Simulation summary

La2NbO8Ta (Cm) was studied in PBEsol, where its energy relative to the composition-weighted average of LaTaO4 and LaNbO4 in their Cmc21 forms equals 0.421 meV atom⁻¹.